First-principles data

[HSE06, with the vacuum from r2SCAN+rVV10] NbIO6 (R-3), (11-20) surface: ionization energy (HSE06) = 9.34 eV, electron affinity χ of the lowest-energy surface calculated with HSE06 = 6.12 eV
[HSE] Ca2CuZn2P3 (P63/mmc): calculated E_g^dir = 1.30 eV
[r2SCAN+rVV10] Cs3(HF2)2I (Amm2): volumetric mass density = 4.29 g/cm^3, energy above the convex hull of competing phases = 22 meV/atom, cohesive energy (E_coh) = 3.50 eV atom⁻¹
[r²SCAN] Sr2MnNbO6 (I4/m): cell volume per atom = 12 Å³/atom
[vdW-DF3-opt2] LaThTe6 (Amm2): formation energy from the elements = -1.1 eV atom⁻¹
[VASP (PBEsol with hybrid band edges)] GaN doped with beryllium (10^15.7 cm⁻³) and indium (10^19 cm⁻³) and annealed at 600 °C following growth at 700 °C in 10^0 bar of hydrogen with anion share 1 (remark: hydrogen from H2 or its compound with the anion, whichever gives it the lower chemical potential): acceptor ionization energy E_A = 0.406 eV
[r²SCAN] YRhGe (Pnma): net spin moment = 0.0 μB/atom
[HSE] ThTe2I2 (C2/m): calculated band gap = 1.4 eV
[GGA-PBE] (100) LiScHf2Ge2 surface (P-4m2): surface formation energy = 1.5 J m-2
[r²SCAN] U2Nb2O11 (C2/m): formation energy from the elements = -3.0 eV atom⁻¹
[GGA-PBEsol] Ca2TiS4 (Cmmm): cell volume per atom = 23 Å³/atom
[DD-r2SCANH with spin-orbit coupling] Cs2HgO2 (I4/mmm): calculated band gap = 4.8 eV
[DFT-LDA] ZrAsP (Pnma): net spin moment = 0.0 μB/atom
[r²SCAN] (211) Pd8P surface (I4/mmm): surface formation energy = 1.1 J m-2
[an optimally tuned hybrid with spin-orbit coupling] MgPdF6 (R-3): calculated band gap = 6.6 eV
[r2SCAN+rVV10] (210) B20 RuGe surface (P213): surface formation energy = 2.1 J m-2
[GGA-PBE] LaBe2Si2 (I4/mmm): net spin moment = 0.0 μB/atom
[GGA-PBE] LaYReRu3 (P-3m1): net spin moment = 0.0 μB/atom
[r²SCAN] Li2BaCaH6 (P4/mmm): cell volume per atom = 11 Å³/atom
[r²SCAN] BaRh2B2 (Fddd), (110) surface: surface formation energy = 1.0 J m-2
[r²SCAN] U2OsAl3 (P63/mmc): volumetric mass density = 10.97 g/cm^3, energy above the convex hull of competing phases = -15 meV/atom, cohesive energy (E_coh) = 5.37 eV atom⁻¹, D(E_F) = 0.83 per eV per atom; vs experiment: density 11.65 g/cm³ (MgZn2 type (C14), X-ray density)
[r²SCAN] LaIrSn (P-62m): formation energy from the elements = -0.9 eV atom⁻¹
[GGA-PBEsol] PrNiGe (I41md): cell volume per atom = 20 Å³/atom
[r²SCAN] YGaGeO5 (Pbam): volumetric mass density = 5.90 g/cm^3, energy above the convex hull of competing phases = -11 meV/atom, cohesive energy (E_coh) = 5.76 eV atom⁻¹
[r²SCAN] Tl2ZrF6 (P-3m1): cell volume per atom = 17 Å³/atom
[our DFT code (PBEsol)] C: diamond with 3 C removed, in charge state −1, structure 33055c: net change in energy since the start = -1.66 eV
[r²SCAN] BaMg3SnBiF (P4/nmm): formation energy from the elements = -1.3 eV atom⁻¹
[our DFT code (PBEsol)] InP: InP with 1 Si and 2 H added, and 2 In removed, structure c06120: net change in energy since the start = -0.26 eV
[r²SCAN] ScInS2 (R-3m): cell volume per atom = 23 Å³/atom
[r2SCAN+rVV10] Lu2Ir2Bi (I4/mmm): formation energy from the elements = -0.5 eV atom⁻¹
[vdW-DF-cx] RhTeBr (R-3m): net spin moment = 0.0 μB/atom
[r²SCAN] Ni6Si2B (P-62m): formation energy from the elements = -0.5 eV atom⁻¹